According to HSE03, ordered Ta$_{1.5}$Nb$_{0.5}$C (P3m1) has a calculated band gap of 0.00 eV.

At the WC level, In$_{2}$GaAs$_{3}$ (P-3m1) shows a calculated band gap of 0.00 eV.

According to r2SCAN meta-GGA, ordered Ta$_{0.5}$Nb$_{0.5}$Mo (P2/m) has a calculated band gap of 0.00 eV.

According to HSEsol, B1 SrO has a calculated band gap of 4.66 eV. In experiments on it, the band gap is 5.7 eV.